| compound | space group | theory | calculated minimum vertical band gap [eV] |
|---|---|---|---|
| BaZnOTe | Cmcm | hybrid DFT (HSE06) | 2.540 |